Calculated properties

compound & symmetry & case & theory & remark & result & measured \\
\hline
monoclinic InSe & C2/m & sheet, 3 layers & r2SCAN+D4 & - & cleavage energy Ecl 0.35 J m-2 & - \\
CdSb & Pbca & (010) surface, 8.3 Å film & DFT-PBEsol & - & calculated VBM–CBM gap 0.57 eV & bulk CdSb (Pbca): band gap = 0.45 eV (298 K) \\
Sc2CO (10-10) & R-3m & t_film = 4.6 Å & DFT (LDA) & - & WF 4.01 eV & - \\
ordered In0.5Ga0.5Te (11-20) & R-3m & t_film = 8.4 Å & SCAN & - & calculated VBM–CBM gap 0.00 eV & - \\
Co2SbAsS2 (0 0 1) & P21 & t_film = 17.2 Å & DFT-PBE & - & mean nearest-neighbour (NN) spacing 2.300 Å; geometric slab thickness excluding atomic radii 15.96 Å; shortest interatomic distance d_min 2.145 Å & - \\
Ge3SSeTe & P3m1 & - & DFT-PBE & doubtful: it includes the strain energy of another functional's geometry & formation energy -0.16 eV/atom & - \\
Mo2As2O (0001) & R-3m & t_film = 12.6 Å & DFT-PBE & - & D(E) averaged from about 0.2 eV below to about 0.2 eV above EF 0.832 states/eV per atom & - \\
face-centered cubic Al & - & - & DFT-PBE & - & bulk modulus K 77 GPa & bulk modulus = 70 GPa (approximate) \\
pyrite-type MgTe2 & - & Te-site As, 1 out of 16 & DFT-r2SCAN & doubtful: it includes the strain energy of another functional's geometry & ΔE_sub 1.33 eV & - \\
PdPt4 & C2/m & - & DFT-r2SCAN & doubtful & D(E) averaged from about 0.4 eV below to about 0.4 eV above EF 1.504 states/eV per atom & - \\
Si4C & I-4m2 & Si-site Sb (site 5 of 5), Sb doping level: 2.5% & rSCAN & - & D(E) averaged from about 0.4 eV below to about 0.4 eV above EF 0.082 states/eV per atom & - \\
3C-SiC (1 1 0) & F-43m & H-terminated 15.5 Å slab & DFT (LDA) & doubtful: it includes the strain energy of another functional's geometry & surface energy referenced to the bulk and molecular H2 -0.226 J m-2 & - \\
PtK2C2 (11-20) & P-3m1 & t_film = 5.1 Å & DFT (LDA) & doubtful: it includes the strain energy of another functional's geometry & surface energy σ 0.40 J m-2 & - \\
anatase IrO2 (1 1 0) & I41/amd & t_film = 8.2 Å & r2SCAN+D3(BJ) & - & calculated VBM–CBM gap 0.00 eV & bulk IrO2 (rutile, P42/mnm): band gap = 0 eV (metallic, no gap) \\
NiPtHf2Ge2 & R3m & - & DFT-PBEsol & - & directionally averaged hole effective mass (harmonic mean) 0.564 m_0; shear modulus (VRH average) 73.74 GPa; Hill Young's modulus EH 191.3 GPa; elastic stiffness coefficient c11 257.3 GPa; elastic stiffness coefficient c12 111.6 GPa & - \\
ordered W0.5Mo0.5Si2 (1 1 0) & Cmme & t_film = 5.9 Å & WC & doubtful: it includes the strain energy of another functional's geometry & surface energy σ 2.78 J m-2 & - \\